[binary-encounter-Bethe (BEB) theory on G0W0 levels//ωB97X-D3(BJ)] gaseous HfMeF, name: fluoro(methyl)hafnium (remark: not checked against measurements; the spin-orbit correction may lower a closed shell slightly too much): electron-impact ionization rate constant (Maxwellian EEDF, T_e = 2 eV) = 1.3e-15 m³/s, electron-impact ionization rate constant (Maxwellian EEDF, T_e = 3 eV) = 6.1e-15 m³/s, electron-impact ionization rate constant (Maxwellian EEDF, T_e = 5 eV) = 2.5e-14 m³/s, electron-impact ionization rate constant (Maxwellian EEDF, T_e = 10 eV) = 9.2e-14 m³/s
[binary-encounter-Bethe (BEB) theory on G0W0 levels//ωB97X-D3(BJ)] gaseous CF3CHFCF3, name: 1,1,1,2,3,3,3-heptafluoropropane (remark: not checked against measurements): electron-impact ionization rate constant (Maxwellian EEDF, T_e = 2 eV) = 2.1e-17 m³/s, electron-impact ionization rate constant (Maxwellian EEDF, T_e = 3 eV) = 4e-16 m³/s, electron-impact ionization rate constant (Maxwellian EEDF, T_e = 5 eV) = 5.2e-15 m³/s, electron-impact ionization rate constant (Maxwellian EEDF, T_e = 10 eV) = 4.6e-14 m³/s
[binary-encounter-Bethe (BEB) theory on G0W0 levels//ωB97X-D3(BJ)] gaseous SiF(NH2)2, name: diamidofluorosilicon (remark: not checked against measurements): electron-impact ionization rate constant (Maxwellian EEDF, T_e = 2 eV) = 3.2e-16 m³/s, electron-impact ionization rate constant (Maxwellian EEDF, T_e = 3 eV) = 2.2e-15 m³/s, electron-impact ionization rate constant (Maxwellian EEDF, T_e = 5 eV) = 1.3e-14 m³/s, electron-impact ionization rate constant (Maxwellian EEDF, T_e = 10 eV) = 6.4e-14 m³/s
[binary-encounter-Bethe (BEB) theory on G0W0 levels//ωB97X-D3(BJ)] gaseous Fe(OAc)2, name: bis(acetato)iron (remark: not checked against measurements): electron-impact ionization rate constant (Maxwellian EEDF, T_e = 2 eV) = 2.5e-16 m³/s, electron-impact ionization rate constant (Maxwellian EEDF, T_e = 3 eV) = 2.4e-15 m³/s, electron-impact ionization rate constant (Maxwellian EEDF, T_e = 5 eV) = 1.8e-14 m³/s, electron-impact ionization rate constant (Maxwellian EEDF, T_e = 10 eV) = 1.1e-13 m³/s
[binary-encounter-Bethe (BEB) theory on G0W0 levels//ωB97X-D3(BJ)] gaseous Ge(OH)2, name: dihydroxogermanium (remark: not checked against measurements): electron-impact ionization rate constant (Maxwellian EEDF, T_e = 2 eV) = 1.5e-16 m³/s, electron-impact ionization rate constant (Maxwellian EEDF, T_e = 3 eV) = 1.4e-15 m³/s, electron-impact ionization rate constant (Maxwellian EEDF, T_e = 5 eV) = 9.2e-15 m³/s, electron-impact ionization rate constant (Maxwellian EEDF, T_e = 10 eV) = 4.9e-14 m³/s
[binary-encounter-Bethe (BEB) theory on G0W0 levels//ωB97X-D3(BJ)] gaseous Sn(SiH3)4, name: tetrakis(silyl)tin (remark: not checked against measurements): electron-impact ionization rate constant (Maxwellian EEDF, T_e = 2 eV) = 9.3e-16 m³/s, electron-impact ionization rate constant (Maxwellian EEDF, T_e = 3 eV) = 7.1e-15 m³/s, electron-impact ionization rate constant (Maxwellian EEDF, T_e = 5 eV) = 4.3e-14 m³/s, electron-impact ionization rate constant (Maxwellian EEDF, T_e = 10 eV) = 2e-13 m³/s
[binary-encounter-Bethe (BEB) theory on G0W0 levels//ωB97X-D3(BJ)] gaseous ReF5, name: rhenium pentafluoride (remark: not checked against measurements): electron-impact ionization rate constant (Maxwellian EEDF, T_e = 2 eV) = 5.6e-17 m³/s, electron-impact ionization rate constant (Maxwellian EEDF, T_e = 3 eV) = 6.5e-16 m³/s, electron-impact ionization rate constant (Maxwellian EEDF, T_e = 5 eV) = 6.2e-15 m³/s, electron-impact ionization rate constant (Maxwellian EEDF, T_e = 10 eV) = 4.5e-14 m³/s
[binary-encounter-Bethe (BEB) theory on Hartree-Fock orbitals with an ωB97M-V threshold] gaseous GaMe3(py), name: trimethyl(pyridine)gallium (remark: not checked against measurements): electron-impact ionization rate constant (Maxwellian EEDF, T_e = 2 eV) = 7e-16 m³/s, electron-impact ionization rate constant (Maxwellian EEDF, T_e = 3 eV) = 5.2e-15 m³/s, electron-impact ionization rate constant (Maxwellian EEDF, T_e = 5 eV) = 3.2e-14 m³/s, electron-impact ionization rate constant (Maxwellian EEDF, T_e = 10 eV) = 1.6e-13 m³/s
[binary-encounter-Bethe (BEB) theory on G0W0 levels//ωB97X-D3(BJ)] gaseous Zr(NMe2)(OH), name: (dimethylamido)(hydroxo)zirconium (remark: not checked against measurements; a ground state's spin is unsure; spin-contaminated): electron-impact ionization rate constant (Maxwellian EEDF, T_e = 2 eV) = 2.9e-15 m³/s, electron-impact ionization rate constant (Maxwellian EEDF, T_e = 3 eV) = 1.2e-14 m³/s, electron-impact ionization rate constant (Maxwellian EEDF, T_e = 5 eV) = 4.4e-14 m³/s, electron-impact ionization rate constant (Maxwellian EEDF, T_e = 10 eV) = 1.6e-13 m³/s
[binary-encounter-Bethe (BEB) theory on G0W0 levels//ωB97X-D3(BJ)] gaseous SnCl3(hfac), name: trichloro(hexafluoroacetylacetonato)tin (remark: not checked against measurements): electron-impact ionization rate constant (Maxwellian EEDF, T_e = 2 eV) = 3.1e-16 m³/s, electron-impact ionization rate constant (Maxwellian EEDF, T_e = 3 eV) = 3.3e-15 m³/s, electron-impact ionization rate constant (Maxwellian EEDF, T_e = 5 eV) = 2.7e-14 m³/s, electron-impact ionization rate constant (Maxwellian EEDF, T_e = 10 eV) = 1.7e-13 m³/s
[binary-encounter-Bethe (BEB) theory on G0W0 levels//ωB97X-D3(BJ)] gaseous MoCl(CO)3, name: tricarbonylchloromolybdenum (remark: not checked against measurements): electron-impact ionization rate constant (Maxwellian EEDF, T_e = 2 eV) = 5.7e-16 m³/s, electron-impact ionization rate constant (Maxwellian EEDF, T_e = 3 eV) = 4e-15 m³/s, electron-impact ionization rate constant (Maxwellian EEDF, T_e = 5 eV) = 2.4e-14 m³/s, electron-impact ionization rate constant (Maxwellian EEDF, T_e = 10 eV) = 1.2e-13 m³/s
[binary-encounter-Bethe (BEB) theory on Hartree-Fock orbitals with an ωB97M-V threshold] gaseous RuH(PF3), name: hydrido(trifluorophosphine)ruthenium (remark: not checked against measurements): electron-impact ionization rate constant (Maxwellian EEDF, T_e = 2 eV) = 3.7e-16 m³/s, electron-impact ionization rate constant (Maxwellian EEDF, T_e = 3 eV) = 2.6e-15 m³/s, electron-impact ionization rate constant (Maxwellian EEDF, T_e = 5 eV) = 1.5e-14 m³/s
[binary-encounter-Bethe (BEB) theory on Hartree-Fock orbitals with an ωB97M-V threshold] gaseous InCl2(iPr-amd), name: dichloro(N,N'-diisopropylacetamidinato)indium (remark: not checked against measurements): electron-impact ionization rate constant (Maxwellian EEDF, T_e = 2 eV) = 6.3e-16 m³/s, electron-impact ionization rate constant (Maxwellian EEDF, T_e = 3 eV) = 5.3e-15 m³/s, electron-impact ionization rate constant (Maxwellian EEDF, T_e = 5 eV) = 3.7e-14 m³/s, electron-impact ionization rate constant (Maxwellian EEDF, T_e = 10 eV) = 2.1e-13 m³/s
[binary-encounter-Bethe (BEB) theory on G0W0 levels//ωB97X-D3(BJ)] gaseous ZnMe(NC4H8), name: methyl(pyrrolidino)zinc (remark: not checked against measurements): electron-impact ionization rate constant (Maxwellian EEDF, T_e = 2 eV) = 7.1e-16 m³/s, electron-impact ionization rate constant (Maxwellian EEDF, T_e = 3 eV) = 4.7e-15 m³/s, electron-impact ionization rate constant (Maxwellian EEDF, T_e = 5 eV) = 2.8e-14 m³/s, electron-impact ionization rate constant (Maxwellian EEDF, T_e = 10 eV) = 1.4e-13 m³/s
[binary-encounter-Bethe (BEB) theory on G0W0 levels//ωB97X-D3(BJ)] gaseous Ge(SiCl3)Cl3, name: trichloro(trichlorosilyl)germane (remark: not checked against measurements): electron-impact ionization rate constant (Maxwellian EEDF, T_e = 2 eV) = 3.8e-16 m³/s, electron-impact ionization rate constant (Maxwellian EEDF, T_e = 3 eV) = 4e-15 m³/s, electron-impact ionization rate constant (Maxwellian EEDF, T_e = 5 eV) = 3.1e-14 m³/s, electron-impact ionization rate constant (Maxwellian EEDF, T_e = 10 eV) = 1.7e-13 m³/s
[binary-encounter-Bethe (BEB) theory on G0W0 levels//ωB97X-D3(BJ)] gaseous Co(EtCp)(OH), name: (ethylcyclopentadienyl)(hydroxo)cobalt (remark: not checked against measurements): electron-impact ionization rate constant (Maxwellian EEDF, T_e = 2 eV) = 6.9e-16 m³/s, electron-impact ionization rate constant (Maxwellian EEDF, T_e = 3 eV) = 4.9e-15 m³/s, electron-impact ionization rate constant (Maxwellian EEDF, T_e = 5 eV) = 3e-14 m³/s, electron-impact ionization rate constant (Maxwellian EEDF, T_e = 10 eV) = 1.5e-13 m³/s